Computed values

At the B2GP-PLYP-D3(BJ)//ωB97X-D3(BJ) level, the gas-phase electron-impact dissociative ionization BaH$_{2}$ + e⁻ → H⁺ + BaH + 2e⁻ (remark: not checked against measurements) shows a thermochemical threshold E$_{th}$(0 K) of 15.84 eV. At the ωB97M-V//ωB97X-D3(BJ) level, the gas-phase dissociative ionization e⁻ + SiCl4(PMe3) → SiCl3(PMe3) + Cl⁺ + 2 e⁻ (remark: not checked against measurements) shows a thermochemical threshold E$_{th}$(0 K) of 17.22 eV. At the r2SCAN-D4//ωB97X-D3(BJ) level, the gas-phase dissociative electron attachment e⁻ + CF2=CFCH=CH2 → C2F3 + C2H3⁻ (parent molecule: 1,1,2-trifluoro-1,3-butadiene) (remark: not checked against measurements) shows a thermochemical threshold E$_{th}$(0 K) of 4.60 eV. At the r2SCAN-D4//ωB97X-D3(BJ) level, the gas-phase dissociative ionization e⁻ + BMe3(NH3) → BMe3 + NH3⁺ + 2 e⁻ (remark: not checked against measurements) shows a thermochemical threshold E$_{th}$(0 K) of 10.46 eV. According to CCSD(T)//ωB97X-D3(BJ), the electron-induced heterolytic cleavage FeH(CO) → Fe(CO)⁺ + H⁻ in the gas phase (remark: not checked against measurements) has a thermochemical threshold E$_{th}$(0 K) of 9.20 eV. At the ωB97M-V//ωB97X-D3(BJ) level, the gas-phase dissociative ionization e⁻ + Ru(NMe2)3 → Ru(NMe2)2 + NMe2⁺ + 2 e⁻ (remark: not checked against measurements; a ground state's spin is unsure; the ion is taken intact, though it has a lower isomer) shows a thermochemical threshold E$_{th}$(0 K) of 11.78 eV. According to r2SCAN-D4//ωB97X-D3(BJ), the gas-phase dissociative ionization e⁻ + ZnEt(SMe) → Zn(SMe) + C2H5⁺ + 2 e⁻ (remark: not checked against measurements) has a thermochemical threshold E$_{th}$(0 K) of 10.89 eV. At the r2SCAN-D4//ωB97X-D3(BJ) level, the gas-phase EI fragmentation SiHFI$_{2}$ + e⁻ → [SiHI$_{2}$]⁺ + F + 2e⁻ (remark: not checked against measurements) shows a thermochemical threshold E$_{th}$(0 K) of 13.62 eV. At the r2SCAN-D4//ωB97X-D3(BJ) level, the gas-phase electron-impact dissociative ionization e + CHF=CH → F⁺ + C$_{2}$H$_{2}$ + 2e (parent molecule: 2-fluorovinyl radical) (remark: not checked against measurements) shows a thermochemical threshold E$_{th}$(0 K) of 19.83 eV. At the r2SCAN-D4//ωB97X-D3(BJ) level, the gas-phase ion-pair formation e⁻ + Mn(allyl) → Mn⁺ + allyl⁻ + e⁻ (remark: not checked against measurements) shows a thermochemical threshold E$_{th}$(0 K) of 8.16 eV. At the CCSD(T)//ωB97X-D3(BJ) level, the gas-phase ion-pair process e⁻ + AsH(CF$_{3}$) → AsH⁺ + CF$_{3}$⁻ + e⁻ (remark: not checked against measurements) shows a thermochemical threshold E$_{th}$(0 K) of 10.24 eV. According to B2GP-PLYP-D3(BJ)//ωB97X-D3(BJ), the gas-phase dissociative ionization e⁻ + Mo(NtBu)2H → Mo(NtBu)2 + H⁺ + 2 e⁻ (remark: not checked against measurements; a ground state's spin is unsure) has a thermochemical threshold E$_{th}$(0 K) of 16.77 eV. According to PBE0-D3(BJ)//ωB97X-D3(BJ), the gas-phase dissociative ionization e⁻ + BH3(NCMe) → BH2(NCMe) + H⁺ + 2 e⁻ (NCMe: acetonitrile) (remark: not checked against measurements) has a thermochemical threshold E$_{th}$(0 K) of 16.64 eV. According to r2SCAN-D4//ωB97X-D3(BJ), the gas-phase ion-pair formation e⁻ + Rh(chd) → Rh⁻ + chd⁺ + e⁻ (chd: 1,3-cyclohexadiene) (remark: not checked against measurements; an atom's spin-orbit lowering may be too small) has a thermochemical threshold E$_{th}$(0 K) of 8.90 eV. According to ωB97M-V//ωB97X-D3(BJ), dissociative electron capture by RuO$_{2}$(OH) in the gas phase giving RuO$_{2}$ + OH⁻ (remark: not checked against measurements) has a thermochemical threshold E$_{th}$(0 K) of 1.31 eV. According to CCSD(T)//ωB97X-D3(BJ), the gas-phase ion-pair formation e⁻ + EtC≡CEt → CH3CH2CCCH2CH2⁺ (rearranged) + H⁻ + e⁻ (parent molecule: 3-hexyne) (remark: not checked against measurements) has a thermochemical threshold E$_{th}$(0 K) of 10.25 eV. At the CCSD(T)//ωB97X-D3(BJ) level, the gas-phase dissociative ionization e⁻ + AlMe(NMe3) → Al(NMe3)⁺ + CH3 + 2 e⁻ (remark: not checked against measurements) shows a thermochemical threshold E$_{th}$(0 K) of 7.60 eV. At the ωB97M-V//ωB97X-D3(BJ) level, the gas-phase dissociative electron attachment e⁻ + SeH(NMe2) → Se(NMe2) + H⁻ (remark: not checked against measurements) shows a thermochemical threshold E$_{th}$(0 K) of 1.95 eV. According to PBE0-D3(BJ)//ωB97X-D3(BJ), the gas-phase dissociative electron attachment e⁻ + MoO2(OH) → MoO2⁻ + OH (remark: not checked against measurements) has a thermochemical threshold E$_{th}$(0 K) of 2.71 eV. At the CCSD(T)//ωB97X-D3(BJ) level, the gas-phase dissociative electron attachment e⁻ + SnH3(OMe) → SnH3⁻ + OCH3 (remark: not checked against measurements) shows a thermochemical threshold E$_{th}$(0 K) of 1.47 eV. According to PBE0-D3(BJ)//ωB97X-D3(BJ), the gas-phase dissociative ionization e⁻ + MoMeF3 → MoMeF2 + F⁺ + 2 e⁻ (remark: not checked against measurements) has a thermochemical threshold E$_{th}$(0 K) of 22.40 eV. At the PBE0-D3(BJ)//ωB97X-D3(BJ) level, the gas-phase dissociative ionization e⁻ + HfCl(OMe)3 → Hf(OMe)3 + Cl⁺ + 2 e⁻ (remark: not checked against measurements) shows a thermochemical threshold E$_{th}$(0 K) of 18.31 eV. According to B2GP-PLYP-D3(BJ)//ωB97X-D3(BJ), the gas-phase electron-impact dissociative ionization PO$_{2}$Cl + e⁻ → O⁺ + POCl + 2e⁻ (remark: not checked against measurements) has a thermochemical threshold E$_{th}$(0 K) of 18.46 eV. According to CCSD(T)//ωB97X-D3(BJ), the gas-phase ion-pair formation e⁻ + CS2 → CS⁺ + S⁻ + e⁻ (remark: not checked against measurements) has a thermochemical threshold E$_{th}$(0 K) of 13.76 eV. At the CCSD(T)//ωB97X-D3(BJ) level, electron-attachment-induced SiCl3 loss from gas-phase Al(SiCl3)Cl2 giving AlCl2⁻ (remark: not checked against measurements) shows a thermochemical threshold E$_{th}$(0 K) of 0.71 eV. At the r2SCAN-D4//ωB97X-D3(BJ) level, the electron-induced heterolytic cleavage ReBr$_{3}$ → ReBr$_{2}$⁺ + Br⁻ in the gas phase (remark: not checked against measurements) shows a thermochemical threshold E$_{th}$(0 K) of 8.10 eV. At the B2GP-PLYP-D3(BJ)//ωB97X-D3(BJ) level, the gas-phase ion-pair formation e⁻ + SiCl2(SH) → SiCl(SH)⁺ + Cl⁻ + e⁻ (remark: not checked against measurements) shows a thermochemical threshold E$_{th}$(0 K) of 8.28 eV. According to CCSD(T)//ωB97X-D3(BJ), the gas-phase ion-pair formation e⁻ + GaMe(nPr) → Ga(nPr)⁺ + CH3⁻ + e⁻ (remark: not checked against measurements) has a thermochemical threshold E$_{th}$(0 K) of 8.76 eV. At the CCSD(T)//ωB97X-D3(BJ) level, the electron-induced heterolytic cleavage PbO$_{2}$ → PbO⁺ + O⁻ in the gas phase (remark: not checked against measurements; some of this molecule's thresholds have a large triples correction) shows a thermochemical threshold E$_{th}$(0 K) of 9.63 eV. According to B2GP-PLYP-D3(BJ)//ωB97X-D3(BJ), the gas-phase dissociative electron attachment e⁻ + InMe2(NEt2) → InMe(NEt2)⁻ + CH3 (remark: not checked against measurements) has a thermochemical threshold E$_{th}$(0 K) of 1.05 eV. According to CCSD(T)//ωB97X-D3(BJ), the gas-phase dissociative electron attachment e⁻ + YCl2(OMe) → YCl(OMe) + Cl⁻ (remark: not checked against measurements) has a thermochemical threshold E$_{th}$(0 K) of 1.77 eV. At the r2SCAN-D4//ωB97X-D3(BJ) level, the gas-phase ion-pair formation e⁻ + Rh(NH2)(OAc)2 → Rh(NH2)(OAc)⁺ + OAc⁻ + e⁻ (remark: not checked against measurements) shows a thermochemical threshold E$_{th}$(0 K) of 8.07 eV.